Simulation summary

* Na5Pt3B [P-62m]: DFT-r2SCAN minimum principal-axis plasma energy ħω_p,min 2.59 eV, solar absorptivity of a planar surface 46 %, −Re(ε)/Im(ε) at a wavelength of 633 nm 0.11, R(633 nm) 55 %, daylight transmittance at a film thickness of 10 nm 35 %, ΔR between polarizations at 633 nm 12 points
* ScTaCN [P4/nmm], wavelength: 633, thickness: 10: r²SCAN+rVV10 minimum principal-axis plasma energy ħω_p,min 1.17 eV, R(633 nm) 41 %, −Re(ε)/Im(ε) at a wavelength of 633 nm 0.25, lightness in CIE L*a*b* colour space 66, a* (redness/greenness) 0.00, b* (yellowness/blueness) 9
* Li2MgSb [F-43m]: DFT-r2SCAN minimum principal-axis plasma energy ħω_p,min 4.38 eV, solar absorptivity of a planar surface 44 %, −Re(ε)/Im(ε) at a wavelength of 250 nm 1.12, R(250 nm) 64 %, daylight transmittance at a film thickness of 10 nm 65 %, ΔR between polarizations at 250 nm 0 points
* NdRu2Ir2B4 [P-4], wavelength: 633, thickness: 10: r²SCAN+rVV10 minimum principal-axis plasma energy ħω_p,min 1.30 eV, ratio of the second-largest to the largest principal plasma energy 0.32, R(633 nm) 49 %, −Re(ε)/Im(ε) at a wavelength of 633 nm 0.00, lightness in CIE L*a*b* colour space 76, a* (redness/greenness) 0.00
* PtAuAl4 [P4/mmm]: DFT-r2SCAN minimum principal-axis plasma energy ħω_p,min 7.61 eV, solar absorptivity of a planar surface 21 %, −Re(ε)/Im(ε) at a wavelength of 633 nm 4.05, R(633 nm) 88 %, daylight transmittance at a film thickness of 10 nm 65 %
* AgCd2TaF6 [P-31m]: DFT-r2SCAN minimum principal-axis plasma energy ħω_p,min 0.11 eV, solar absorptivity of a planar surface 37 %, −Re(ε)/Im(ε) at a wavelength of 633 nm 5.48, R(633 nm) 65 %, daylight transmittance at a film thickness of 10 nm 93 %
* YB2C2 [P4/mbm]: r²SCAN+rVV10 minimum principal-axis plasma energy ħω_p,min 5.22 eV, solar absorptivity of a planar surface 48 %, −Re(ε)/Im(ε) at a wavelength of 633 nm 0.03, R(633 nm) 44 %, daylight transmittance at a film thickness of 10 nm 65 %, ΔR between polarizations at 633 nm 24 points
* Na2Nb3O6 [P-62m]: DFT-r2SCAN minimum principal-axis plasma energy ħω_p,min 0.22 eV, solar absorptivity of a planar surface 78 %, daylight transmittance at a film thickness of 200 nm 61 %
* ordered AuGa0.5Al1.5 [Pn-3m]: DFT-r2SCAN minimum principal-axis plasma energy ħω_p,min 7.48 eV, solar absorptivity of a planar surface 30 %, −Re(ε)/Im(ε) at a wavelength of 633 nm 0.79, R(633 nm) 53 %, daylight transmittance at a film thickness of 10 nm 52 %, ΔR between polarizations at 633 nm 0 points
* LiPbSb2 [P4/mmm]: r²SCAN+rVV10 minimum principal-axis plasma energy ħω_p,min 6.27 eV, solar absorptivity of a planar surface 14 %, −Re(ε)/Im(ε) at a wavelength of 300 nm 1.44
* CsPd4Si4 [I4/m]: r²SCAN+rVV10 minimum principal-axis plasma energy ħω_p,min 2.79 eV, solar absorptivity of a planar surface 57 %, −Re(ε)/Im(ε) at a wavelength of 633 nm 0.00, R(633 nm) 45 %, daylight transmittance at a film thickness of 10 nm 22 %, ΔR between polarizations at 633 nm 7 points
* BaSr [Pm-3m], wavelength: 633, thickness: 10: DFT-r2SCAN minimum principal-axis plasma energy ħω_p,min 2.33 eV, ratio of the second-largest to the largest principal plasma energy 1, R(633 nm) 66 %, −Re(ε)/Im(ε) at a wavelength of 633 nm 1.11, lightness in CIE L*a*b* colour space 82, a* (redness/greenness) 0.00
* Hg3NbF6 [P-31m]: DFT-r2SCAN minimum principal-axis plasma energy ħω_p,min 0.07 eV, solar absorptivity of a planar surface 35 %
* Lu2Ni2Pb [Cmmm], wavelength: 633, thickness: 10: r²SCAN+rVV10 minimum principal-axis plasma energy ħω_p,min 2.90 eV, ratio of the second-largest to the largest principal plasma energy 0.93, R(633 nm) 55 %, −Re(ε)/Im(ε) at a wavelength of 633 nm 0.21, lightness in CIE L*a*b* colour space 76, a* (redness/greenness) 6
* SrBi2Sb [P4/mmm], wavelength: 633, thickness: 10: DFT-PBEsol minimum principal-axis plasma energy ħω_p,min 6.57 eV, R(633 nm) 79 %, −Re(ε)/Im(ε) at a wavelength of 633 nm 1.32, lightness in CIE L*a*b* colour space 90, a* (redness/greenness) 1, b* (yellowness/blueness) 3
* K2SbTe3 [P4/nmm]: r²SCAN+rVV10 minimum principal-axis plasma energy ħω_p,min 0.04 eV, solar absorptivity of a planar surface 32 %, −Re(ε)/Im(ε) at a wavelength of 633 nm 9.62, R(633 nm) 68 %, daylight transmittance at a film thickness of 10 nm 76 %, ΔR between polarizations at 633 nm 83 points
* Ir3Pd3Pt4H2 [P-4m2], wavelength: 633, thickness: 10: DFT-PBEsol minimum principal-axis plasma energy ħω_p,min 3.88 eV, R(633 nm) 77 %, −Re(ε)/Im(ε) at a wavelength of 633 nm 1.05, lightness in CIE L*a*b* colour space 89, a* (redness/greenness) 1, b* (yellowness/blueness) 3
* YGeS [P4/nmm], wavelength: 633, thickness: 10: DFT-r2SCAN minimum principal-axis plasma energy ħω_p,min 1.17 eV, ratio of the second-largest to the largest principal plasma energy 1, R(633 nm) 58 %, −Re(ε)/Im(ε) at a wavelength of 633 nm 0.59, lightness in CIE L*a*b* colour space 76, a* (redness/greenness) 0.00
* rock-salt ZrN [Fm-3m]: r²SCAN+rVV10 minimum principal-axis plasma energy ħω_p,min 8.93 eV, solar absorptivity of a planar surface 10 %, −Re(ε)/Im(ε) at a wavelength of 633 nm 10.57, R(633 nm) 95 %
* BaRe2P2 [I4/mmm], wavelength: 532, thickness: 10: DFT-PBEsol minimum principal-axis plasma energy ħω_p,min 1.73 eV, R(532 nm) 46 %, −Re(ε)/Im(ε) at a wavelength of 532 nm 0.02, lightness in CIE L*a*b* colour space 74, a* (redness/greenness) 2, b* (yellowness/blueness) 13
* NaSrBiI2 [P4/nmm]: DFT-r2SCAN minimum principal-axis plasma energy ħω_p,min 0.01 eV, solar absorptivity of a planar surface 51 %, −Re(ε)/Im(ε) at a wavelength of 1064 nm 6.37, R(1064 nm) 68 %, ΔR between polarizations at 1064 nm 77 points
* KCu2S2 [Pnnm]: DFT-r2SCAN minimum principal-axis plasma energy ħω_p,min 0.41 eV, solar absorptivity of a planar surface 65 %, ratio of the second-largest to the largest principal plasma energy 0.76
* LuCd2 [P6/mmm], wavelength: 830, thickness: 10: r²SCAN+rVV10 minimum principal-axis plasma energy ħω_p,min 5.40 eV, R(830 nm) 63 %, −Re(ε)/Im(ε) at a wavelength of 830 nm 0.41, lightness in CIE L*a*b* colour space 78, a* (redness/greenness) 7, b* (yellowness/blueness) 9
* Sr2Cu2Tl [R-3m], wavelength: 555, thickness: 10: DFT-PBEsol minimum principal-axis plasma energy ħω_p,min 4.32 eV, ratio of the second-largest to the largest principal plasma energy 0.99, R(555 nm) 64 %, −Re(ε)/Im(ε) at a wavelength of 555 nm 1.07, lightness in CIE L*a*b* colour space 84, a* (redness/greenness) 1